Calculated properties

DFT-HSE06 run on elemental silicon (Si), bismuth–carbon defect pair (Bi(Si)–C(Si)), charge 0, spin 1/2, about C3v symmetry finished: net spin on all the Bi atoms = 0.08 electrons, net spin on all the C atoms = 0.31 electrons, net spin on all the Si atoms = 0.61 electrons